| formula | symmetry | method | remark | direction-averaged hole mass m_h (harmonic mean) [m_0] |
|---|---|---|---|---|
| monoclinic C₆H₄BBrO₂ | C2/c, #15 | r2SCAN | doubtful | 2.925 |